Ca₂Cu₂HfS₅ (C2/m)
functional: r²SCAN
root-mean-square displacement of Ca along one axis at 0 K: 0.058 angstrom
root-mean-square displacement of Cu along one axis at 0 K: 0.051 angstrom
root-mean-square displacement of Hf along one axis at 0 K: 0.034 angstrom
root-mean-square displacement of S along one axis at 0 K: 0.051 angstrom

Sr2CaAl2P4 (C2/m)
functional: r²SCAN
root-mean-square displacement of Sr along one axis at 0 K: 0.046 angstrom
root-mean-square displacement of Ca along one axis at 0 K: 0.050 angstrom
root-mean-square displacement of Al along one axis at 0 K: 0.052 angstrom
root-mean-square displacement of P along one axis at 0 K: 0.051 angstrom

GdO₆RhSr₃ (R3̄c)
functional: r²SCAN
root-mean-square displacement of Sr along one axis at 0 K: 0.038 angstrom
root-mean-square displacement of Gd along one axis at 0 K: 0.030 angstrom
root-mean-square displacement of Rh along one axis at 0 K: 0.030 angstrom
root-mean-square displacement of O along one axis at 0 K: 0.057 angstrom

CsRbS₃V (C2/m)
functional: r²SCAN+rVV10
root-mean-square displacement of Cs along one axis at 0 K: 0.050 angstrom
root-mean-square displacement of Rb along one axis at 0 K: 0.055 angstrom
root-mean-square displacement of V along one axis at 0 K: 0.046 angstrom
root-mean-square displacement of S along one axis at 0 K: 0.063 angstrom

F₃Y (P3̄c1)
functional: r²SCAN
root-mean-square displacement of Y along one axis at 0 K: 0.036 angstrom
root-mean-square displacement of F along one axis at 0 K: 0.061 angstrom

AsCs₂NaO₄ (P2₁/m)
functional: r²SCAN
root-mean-square displacement of Cs along one axis at 0 K: 0.047 angstrom
root-mean-square displacement of Na along one axis at 0 K: 0.065 angstrom
root-mean-square displacement of As along one axis at 0 K: 0.040 angstrom
root-mean-square displacement of O along one axis at 0 K: 0.070 angstrom

La3MoO6 (R-3)
functional: r²SCAN+U
root-mean-square displacement of La along one axis at 0 K: 0.033 angstrom
root-mean-square displacement of Mo along one axis at 0 K: 0.033 angstrom
root-mean-square displacement of O along one axis at 0 K: 0.059 angstrom

BaCaO₉P₂V (P2₁/c)
functional: r²SCAN+U
root-mean-square displacement of Ba along one axis at 0 K: 0.040 angstrom
root-mean-square displacement of Ca along one axis at 0 K: 0.048 angstrom
root-mean-square displacement of V along one axis at 0 K: 0.039 angstrom
root-mean-square displacement of P along one axis at 0 K: 0.041 angstrom
root-mean-square displacement of O along one axis at 0 K: 0.060 angstrom

Mg₃Te₄Zn (P4̄3m)
functional: r²SCAN+rVV10
root-mean-square displacement of Mg along one axis at 0 K: 0.063 angstrom
root-mean-square displacement of Zn along one axis at 0 K: 0.052 angstrom
root-mean-square displacement of Te along one axis at 0 K: 0.043 angstrom

beta-HNaO₄S
functional: r²SCAN
root-mean-square displacement of Na along one axis at 0 K: 0.070 angstrom
root-mean-square displacement of H along one axis at 0 K: 0.132 angstrom
root-mean-square displacement of S along one axis at 0 K: 0.048 angstrom
root-mean-square displacement of O along one axis at 0 K: 0.069 angstrom

CaCuIn₂ (Cmcm)
functional: r²SCAN
root-mean-square displacement of Ca along one axis at 0 K: 0.055 angstrom
root-mean-square displacement of Cu along one axis at 0 K: 0.048 angstrom
root-mean-square displacement of In along one axis at 0 K: 0.041 angstrom

NiAs-type PtSn (P6₃/mmc)
functional: r²SCAN
root-mean-square displacement of Pt along one axis at 0 K: 0.032 angstrom
root-mean-square displacement of Sn along one axis at 0 K: 0.036 angstrom

Al₄CoO₈Zn (F4̄3m)
functional: r²SCAN+U
root-mean-square displacement of Zn along one axis at 0 K: 0.038 angstrom
root-mean-square displacement of Co along one axis at 0 K: 0.038 angstrom
root-mean-square displacement of Al along one axis at 0 K: 0.042 angstrom
root-mean-square displacement of O along one axis at 0 K: 0.048 angstrom

AsLaOZn (R3̄m)
functional: r²SCAN
root-mean-square displacement of La along one axis at 0 K: 0.033 angstrom
root-mean-square displacement of Zn along one axis at 0 K: 0.047 angstrom
root-mean-square displacement of As along one axis at 0 K: 0.040 angstrom
root-mean-square displacement of O along one axis at 0 K: 0.060 angstrom

Fe₂MgO₆Sn (R3)
functional: r²SCAN+U
root-mean-square displacement of Mg along one axis at 0 K: 0.049 angstrom
root-mean-square displacement of Fe along one axis at 0 K: 0.038 angstrom
root-mean-square displacement of Sn along one axis at 0 K: 0.030 angstrom
root-mean-square displacement of O along one axis at 0 K: 0.052 angstrom

CuScF5 (C2/c)
functional: r²SCAN
root-mean-square displacement of Cu along one axis at 0 K: 0.043 angstrom
root-mean-square displacement of Sc along one axis at 0 K: 0.041 angstrom
root-mean-square displacement of F along one axis at 0 K: 0.066 angstrom

AsBePSi (I2₁2₁2₁)
functional: r²SCAN
root-mean-square displacement of Be along one axis at 0 K: 0.066 angstrom
root-mean-square displacement of Si along one axis at 0 K: 0.046 angstrom
root-mean-square displacement of As along one axis at 0 K: 0.038 angstrom
root-mean-square displacement of P along one axis at 0 K: 0.046 angstrom

GaPd₂SbZr₂ (I4̄2d)
functional: r²SCAN
root-mean-square displacement of Zr along one axis at 0 K: 0.035 angstrom
root-mean-square displacement of Pd along one axis at 0 K: 0.035 angstrom
root-mean-square displacement of Ga along one axis at 0 K: 0.041 angstrom
root-mean-square displacement of Sb along one axis at 0 K: 0.033 angstrom

scheelite-type AsNdO₄
functional: r²SCAN
root-mean-square displacement of Nd along one axis at 0 K: 0.031 angstrom
root-mean-square displacement of As along one axis at 0 K: 0.033 angstrom
root-mean-square displacement of O along one axis at 0 K: 0.056 angstrom

F₆MgV (P1̄)
functional: r²SCAN+U
root-mean-square displacement of Mg along one axis at 0 K: 0.052 angstrom
root-mean-square displacement of V along one axis at 0 K: 0.039 angstrom
root-mean-square displacement of F along one axis at 0 K: 0.065 angstrom

CaCs₆S₄ (P6₃mc)
functional: r²SCAN+rVV10
root-mean-square displacement of Cs along one axis at 0 K: 0.052 angstrom
root-mean-square displacement of Ca along one axis at 0 K: 0.054 angstrom
root-mean-square displacement of S along one axis at 0 K: 0.065 angstrom

Nb4Co2C (Fd-3m)
functional: r²SCAN
root-mean-square displacement of Nb along one axis at 0 K: 0.033 angstrom
root-mean-square displacement of Co along one axis at 0 K: 0.042 angstrom
root-mean-square displacement of C along one axis at 0 K: 0.051 angstrom

CaCuFSe (P4/nmm)
functional: r²SCAN
root-mean-square displacement of Ca along one axis at 0 K: 0.051 angstrom
root-mean-square displacement of Cu along one axis at 0 K: 0.057 angstrom
root-mean-square displacement of Se along one axis at 0 K: 0.043 angstrom
root-mean-square displacement of F along one axis at 0 K: 0.061 angstrom

AlCa₃P₃ (Pnma)
functional: r²SCAN
root-mean-square displacement of Ca along one axis at 0 K: 0.052 angstrom
root-mean-square displacement of Al along one axis at 0 K: 0.052 angstrom
root-mean-square displacement of P along one axis at 0 K: 0.052 angstrom